Calculated properties

Mg substituting for Si at the (114)[1-10] symmetric tilt grain boundary in C11b WSi2, one solute atom per 0.82 nm²; DFT-PBEsol (remark: not checked against measurements); Rice-Wang change in cleavage work per impurity atom (negative when embrittling), impurity at its minimum-energy site on either cleaved surface -0.98 eV
Si0.5Ge0.5(100)-(2×1), with one H on each dimer atom, etch step (*Si)SiH3 + *Ge-H → *Si-*Ge + SiH4(g) (SiH4 leaving, with a neighbour's H; once the site has reacted with 2 H2), at the Si that starts bonded to H at 1.48, H at 1.49, H at 1.49 and Si at 2.35 Å, whose 2.35 Å bond breaks, 1.22 nm² cell; r²SCAN+rVV10 (remark: not checked against measurements; may include the relief of strain in an etched pit; one random arrangement of the alloy); ΔE (adsorbed products, before desorption) 1.76 eV
a-InGaZnO4 (6.9 OH/nm²), band of the bend of OH bonded to Al and Zn (mixed with the bend of OH bonded to two Zn; the higher in wavenumber of 2 such; one mode per cell) at the reacting site after the step O-AlCl2* + H2O → O-AlCl(OH)* + HCl (earlier: AlCl3 monomer binds at O-H and loses Cl as HCl), supercell cross-section 1.2 nm²; r²SCAN+rVV10 (remark: such values missed their lab check in r2SCAN+rVV10; one small patch, and a learned potential made the glass; noisy force constants; the product may have lower forms); harm. freq. 750 cm⁻¹; vibrational wavenumber in the harmonic approximation with hydrogen exchanged for deuterium 557 cm⁻¹
ordered Hf0.5Zr0.5O2 (Pc), complex of an Al substitutional on Zr and a missing O atom (Al_Zr–v_O), polar orthorhombic phase, Hf and Zr in alternate (001) planes, charge 0, spin 1/2, on the O site with 2 Hf and 2 Zr at a mean 2.19 Å, about C1 symmetry, nucleus: Hf with 6 O at 2.03 to 2.23 Å, 3.52 Å from the atom with the most spin; DFT-HSE06 (remark: hardly checked against measurements for such a metal; the isotropic part lacks core polarization); smallest-magnitude principal value of the ¹⁷⁷Hf hyperfine tensor 70.4 MHz; intermediate-magnitude principal value of the ¹⁷⁷Hf hyperfine tensor 75.6 MHz; ¹⁷⁷Hf principal hyperfine coupling constant (largest in magnitude) 104 MHz
aqueous cleavage of the Si-Si bond of Si(OH)-Si at a corner of a ten-atom cage cut from silicon and capped with H, as on a (111) face (a cluster model of silicon) by acid hydrolysis with H3O⁺, adduct-free direct pathway, 1 M etchant, 3 added explicit waters; PBE0-D3(BJ)/SMD//B3LYP-D4 (remark: this method missed its lab check; the change with temperature is unreliable; probably too high, as the hydronium must stay beside the bond); log10 of the Eyring rate constant per bond (s⁻¹) at 80 °C and 1 M etchant -12.0; log10 of the Eyring rate constant per bond (s⁻¹) at 160 °C and 1 M etchant -9.5
[Ce(C7H4O3)(H2O)6]⁺ cation in water, square antiprismatic, doublet, ligand bound by 1 carboxyl O and 1 phenolic O; ligand, in any protonation state: salicylate; ωB97M-V/SMD//B3LYP-D4 with no outer waters; Ce charge in Knizia's intrinsic atomic orbital scheme 1.42 e; intrinsic atomic orbital charge on the salicylate ligand -1.30 e; IAO group charge averaged over the water ligands 0.15 e; most positive H atomic charge (IAO) 0.427 e; N_α − N_β on Ce 1.01
amorphous In-Ga-Zn oxide (In:Ga:Zn = 1:3:6), Zn atom (with a share of the trapped electrons; neighbours O at 2.00, 2.02 and 2.05 Å; nearest metal Zn at 2.53 Å; 1.69 Å from the defect) at an O vacancy (charge 0; the missing O was bonded to 1 Ga and 3 Zn; nearest metals Zn at 1.7 Å, Zn at 1.7 Å, Zn at 1.9 Å, Ga at 2.1 Å and Ga at 3.3 Å); DFT-r2SCAN (remark: a learned potential made the glass); increase in s-electron count within the atomic sphere relative to the same atom without the defect 0.05
zinc-blende gallium arsenide (F-43m), complex of a Sn substitutional on Ga and a missing As atom (Sn_Ga–v_As), charge +1, spin 1/2, about Cs symmetry, nucleus: Ga with 3 As at 2.48 to 2.50 Å, with the most spin; DD-PBE0 on HSE06 geometries (remark: this charge is never the stable one); local spin population from Voronoi analysis 0.346 electrons
gas-phase abstraction Ti(N(CH3)2)3Cp + OH → Ti(CH3NCH2)(N(CH3)2)2Cp + H2O; PW6B95-D3(BJ)//ωB97X-D3(BJ) (remark: the same calculation in ωB97M-V missed its lab check on transition metals' reaction enthalpies); ΔH_r(T = 298 K) -158.1 kJ/mol
bare AlN(10-10), F atom (in C4F3; bonded to C; F-C 1.30 Å) of reacted hexafluorobutadiene (split into 3 × F (on Al) and C4F3 (on Al and N)), coverage 1.08 per nm²; HSE06 ΔSCF on r²SCAN+rVV10 geometries (remark: not checked against measurements; other products may be lower); F 1s CLS relative to the F atom bonded to C in gas-phase C4F6, d(F–C) 1.31 Å -2.89 eV
2H-WSe2 (P63/mmc), Nb on W's site next to O on Se's site, 2H polytype, at the measured lattice, charge -1, atom: Nb with 1 O at 2.11 Å and 5 Se at 2.56 to 2.58 Å, part of the defect; HSE06 ΔSCF on r²SCAN geometries (remark: such values missed their lab check, which had only other elements); ΔE_B(Nb 3d) relative to Nb_W (q = -1) 0.28 eV
initially bare Mo(110), then modified (added Cl: 10.7 per nm²), recoil ejection of Cl from the surface, kick along the outward normal to the Cl atom, which has 1 Cl-Mo bond to the surface and is outermost, 0.84 nm² cell at 0 K; r²SCAN molecular dynamics (remark: this method missed its lab check on differences between elements' cohesive energies; the fragment may still share charge with the slab where its flight was stopped; from the kinematics of one elastic head-on hit from behind, so not a sputtering threshold); He ion energy required to give the threshold recoil in a head-on elastic collision 9.14 eV; Ne ion energy required to give the threshold recoil in a head-on elastic collision 3.61 eV; Ar ion energy required to give the threshold recoil in a head-on elastic collision 3.35 eV; Kr ion energy required to give the threshold recoil in a head-on elastic collision 3.99 eV; Xe ion energy required to give the threshold recoil in a head-on elastic collision 4.98 eV; minimum incident electron energy to transfer the threshold recoil energy 51.3 keV
ZnF2(110) surface, ligand transfer F* + Hacac → acac* + HF, which hands acac to a top Zn atom (originally bonded to 5 F), 1.65 nm^2 surface supercell; transition-state theory on rev-vdW-DF2//r²SCAN+rVV10 (remark: r2SCAN+rVV10 missed its lab check on barriers; a lower path may exist; the products lie above the transition state); log10 of the unimolecular rate constant in s⁻¹ at 150 °C, adsorbed state to transition state 1.5; log10 of the unimolecular rate constant in s⁻¹ at 250 °C, adsorbed state to transition state 3.7; log10 of the unimolecular rate constant in s⁻¹ at 350 °C, adsorbed state to transition state 5.2
F/a-HfO2 at 6.7 F atoms nm⁻², surface Hf atom (bonded to 3 O and 3 F; 2.7 Å below the adsorbate-free surface's top heavy atom) beside intact adsorbed H2O2, surface coverage 0.84 nm⁻²; r²SCAN+rVV10 (remark: one small patch, and a learned potential made the glass; the surface is metastable, as it has a lower form; a bond of the surface opens); shortest Hf–O bond 1.91 Å; max. Hf-O bond distance 2.04 Å; shortest Hf–F bond 2.14 Å; max. Hf-F bond distance 2.25 Å
bare β-Ga2O3(010), C atom (bonded to 3 F and C; C-F 1.32 to 1.41 Å, C-C 1.50 Å) of intact adsorbed hexafluoroacetylacetone (enol), coverage 0.73 per nm²; PBEsol ΔSCF on r²SCAN+rVV10 geometries (remark: its lab check passed, but had no case like this; the surface is metastable, as it has a lower form; at best metastable, as a reacted form is lower; a bond of the surface opens; less sure, as electrons probably drifted into a level that the hole pulls down); C 1s core ionization energy (relative to the vacuum level of the surface with no adsorbate, calibrated using one experimental peak) 298.32 eV
gaseous Sn(SH), name: (sulfanyl)tin; binary-encounter-Bethe (BEB) theory on G0W0 levels//ωB97X-D3(BJ) (remark: not checked against measurements); total electron-impact ionization cross section at 50 eV 9.69 Å²; total electron-impact ionization cross section at 70 eV 9.32 Å²; total electron-impact ionization cross section at 100 eV 8.36 Å²; total electron-impact ionization cross section at 200 eV 5.92 Å²; total electron-impact ionization cross section at 500 eV 3.19 Å²; total electron-impact ionization cross section at 1000 eV 1.86 Å²
MoSe2 (2H polytype, P63/mmc) containing 3.2×10²⁰ Sb atoms per cm³ on 1% of its Se lattice sites, neutral dopants periodically arranged in the layered bulk, cell fixed to the undoped r2SCAN+rVV10 one, spin-orbit interaction omitted; r²SCAN on r²SCAN+rVV10 geometries (remark: not checked against measurements); height of the conduction valley at 0.25 of the K-to-H distance above the conduction band minimum in the pristine host 0.179 eV; change on doping of the conduction-band valley energy at 0.25 from K to H relative to E_C 0.007 eV; depth of the K valence valley below the VBM, undoped host 0.323 eV; doped-minus-undoped depth of the valence valley at K below the valence band edge -0.069 eV
[Ba(C5H7O2)(OH)(H2O)7] species in an aqueous medium, distorted bicapped square antiprismatic, singlet, ligand bound by 2 carbonyl O; ligand, in any protonation state: acetylacetonate; ωB97M-V/SMD//B3LYP-D4 with no outer waters; lowest Wiberg bond order from Ba to the ligand's carbonyl O 0.03; highest Wiberg bond order from Ba to the ligand's carbonyl O 0.06; smallest Ba–O(water) Wiberg bond index (WBI) 0.03; maximum barium–water bond order (Wiberg) 0.04
Sn interstitial in a-Zr2Al2O7, q = +4, ensemble mean over amorphous models, lowest-energy site in each; DFT-r2SCAN (remark: this method missed its lab check; a learned potential made the glass); nearest-neighbor distance of Sn 1.98 Å
B1 magnesium oxide, complex of a Na substitutional on Mg and a Na substitutional on Mg (Na_Mg–Na_Mg), charge 0, spin 1, about D2h symmetry, nucleus: Mg with 6 O at 2.07 to 2.20 Å, 4.5 Å from the atom with the most spin, mean of 4 alike; r²SCAN on HSE06 geometries (remark: HSE06, which gave the structure, may spread the hole too far); ²⁵Mg NQCC 3.28 MHz; local spin population from Voronoi analysis 0.001 electrons
amorphous In-Ga-Zn oxide (In:Ga:Zn = 10:1:1), In atom (neighbours O at 2.11, 2.18, 2.28, 2.31, 2.35, 2.43 and 2.58 Å; nearest metal In at 3.03 Å; 4.6 Å from the defect) at an O vacancy (charge +1; the missing O was bonded to 2 In and 1 Ga; nearest metals In at 1.8 Å, In at 2.2 Å, Ga at 2.8 Å, In at 3.2 Å and In at 3.5 Å); DFT-r2SCAN (remark: a learned potential made the glass; it may ionize in a larger cell; this form is never the stable one in HSE06); s-like net spin within the atom's PAW radius 0.002 electrons; p spin population ρ_p inside the atom's PAW sphere 0.000 electrons; local d spin magnetization in the PAW sphere 0.000 electrons
trinickel silicide (Pm-3m), bound I–vacancy pair, with the vacancy on the Ni site,, 11 Ni and 1 Si neighbouring I, after migration of one Si from its own sublattice to that of Ni; r²SCAN+rVV10 on rescaled r²SCAN geometries (remark: not checked against measurements; the lowest interstitial has a host atom off its site, which may take a high barrier to reach; the whole cell distorts with the interstitial, so it may depend much on the cell's size; the small cell strains the interstitial, raising its energy); interstitial I–vacancy binding energy without zero-point correction (positive = attractive) 4.60 eV; I–vacancy binding energy (relative to interstitial I, positive for attraction, with r2SCAN ZPE correction) 4.60 eV
S adsorbed on clean ZrN(100), coverage 7.2 nm⁻², 0.84 nm^2 surface supercell; r²SCAN+rVV10 (remark: a rebuilt layer, which a real surface needn't reach; from a provisional projection; the slab may be too thin); mean S-Zr ICOHP for added S bonded to 3 Zr -3.52 eV; mean S-Zr bond order (ICOBI) for added S bonded to 3 Zr 0.67
otherwise clean Ge(111)-2×2 with adatoms, reaction Br* + H* → HBr(g) (recombinative desorption) at an adatom and the nearest rest atom (Ge-Br and Sn-H), 1.66 nm² cell; HSE06-D3(BJ)//r²SCAN+rVV10 (remark: not checked against measurements); overall reaction energy, products separated 1.30 eV; ΔE(ads. products), pre-desorption reaction energy 0.97 eV; E_des (product) 0.33 eV
gas-phase ligand exchange GaF3 + Si(CH3)3(N(CH3)2) → Ga(N(CH3)2)F2 + SiF(CH3)3; PBE0-D3(BJ)//ωB97X-D3(BJ) (remark: not checked against measurements); H(TS) − H(separated reactants) at 298 K on the singlet (S = 0) surface -68.4 kJ/mol
a-InGaZnO (In:Ga:Zn = 5:1:3), O atom (neighbours Ga at 1.82 Å (which has 4 O), Zn at 1.94 Å (4 O), Zn at 2.10 Å (5 O)), quenched, defect-free, sample ID 5, 1 eV broadening applied, energy calibrant: measured ZnO peak; LAK with a full core hole on r²SCAN geometries (remark: such values missed their lab check; a learned potential made the glass); O K-edge absorption threshold (taken at a cross-section of 0.25 Mb) 531.63 eV; centre of gravity of the oxygen K-edge X-ray absorption spectrum over 528–548 eV 538.24 eV; oxygen K-edge absorption peak energy (1st of 2 peaks) 535.0 eV; photon energy of O K-edge absorption peak 2 of 2 537.4 eV
rhombohedral lanthanum aluminate, complex of a Mg substitutional on Al and a Si substitutional on Al (Mg_Al–Si_Al), lowest-energy configuration for each charge state; DFT-HSE06 (remark: rough, as the host's stress is far from linear; the supercell may bias an open shell's anisotropy; not checked against measurements); ΔE^f (q = +1, E_F = E_v, hydrostatic, ΔV/V_0 = -1.5%) 56 meV; ΔE^f (q = +1, E_F = E_v, hydrostatic, ΔV/V_0 = +1.5%) -61 meV; ΔE_form (+2% biaxial strain, (001) plane, q = +1, E_F at VBM) -149 meV; formation energy at -1% strain under [100] uniaxial stress relative to the unstrained crystal, charge state +1, energetically most favourable orientation, Fermi level at the valence band maximum 104 meV; formation energy at +1% strain under [100] uniaxial stress relative to the unstrained crystal, charge state +1, energetically most favourable orientation, Fermi level at the valence band maximum 15 meV
0.25 ML O(hcp)/Ru(0001)-(2×2), C atom (in C8H20N2Si; bonded to N and 3 C; C-N 1.47 Å, C-C 1.53 Å) of reacted SiH2(NHtBu)2 (split into C8H20N2Si (on O and Ru) and 2 × H (on Ru)), surface coverage 0.57 nm⁻²; r²SCAN ΔSCF on r²SCAN+rVV10 geometries (remark: not checked against measurements; other products may be lower); core-level C 1s binding-energy shift (relative to C bonded to N and 3 C in gaseous SiH2(NHtBu)2, after adding the adsorbate-free surface's work function) -0.42 eV; initial-state part of the C 1s shift (relative to C bonded to N and 3 C in gaseous SiH2(NHtBu)2, after adding the adsorbate-free surface's work function) 0.97 eV; final-state (screening) part of the C 1s shift (relative to C bonded to N and 3 C in gaseous SiH2(NHtBu)2, after adding the adsorbate-free surface's work function) -1.39 eV
GaN(0001) surface with 75% of the surface Ga sites terminated by OH and 25% by H2O, band of the O-H stretch of weakly hydrogen-bonded OH bonded to Ga (the lower in wavenumber of 2 such; 5 modes per cell), supercell cross-section 1.0 nm²; rev-vdW-DF2 (remark: the slab has an unscreened polarization field); intensity-weighted mean harmonic frequency 3524 cm⁻¹
4H-silicon carbide (P63mc), Ag interstitial (Ag_i), 4H polytype, charge 0, spin 1/2, about Cs symmetry, nucleus: Si with 4 C at 1.87 to 1.90 Å and 1 Si at 2.55 Å, 2.55 Å from the atom with the most spin, mean of 2 alike; DFT-HSE06 (remark: this charge is never the stable one); local spin population from Voronoi analysis 0.039 electrons; spin-up minus spin-down s occupation in the atom's PAW sphere 0.003 electrons; p contribution to the site's PAW-sphere spin magnetisation -0.001 electrons; d-projected spin magnetization within the atom's PAW sphere 0.011 electrons
sapphire (alumina), complex of an Y substitutional on Al and a Zn substitutional on Al (Y_Al–Zn_Al), lowest-energy configuration for each charge state; DD-r²SCAN (remark: not checked against measurements); min eig(P_ij), elastic dipole tensor, q = -1, E_F − E_VBM = 0 (positive for expansion) 21.3 eV; intermediate principal double-force moment of the defect (elastic dipole, positive = expansive), charge -1, Fermi level at the top of the valence band 37.3 eV; highest elastic dipole principal value for the defect with charge -1, Fermi level at the top of the valence band (expansion positive) 41.9 eV
Ga vacancy near the HfO2/GaN(0001) interface, depth 1.6 Å in GaN, interface 2 = N-polar (000-1) GaN meeting HfO2, 4 N nearest neighbours; TASK (remark: one site in one model; includes a wider rearrangement of the stack; not converged with the cell's size; the same calculation in HSE06 missed its lab check); (+2/+1) charge transition level above the VBM of GaN 1.17 eV; (+1/0) charge transition level above the VBM of GaN 1.56 eV; (0/-1) charge transition level above the VBM of GaN 1.92 eV; (-1/-3) charge transition level above the VBM of GaN 1.80 eV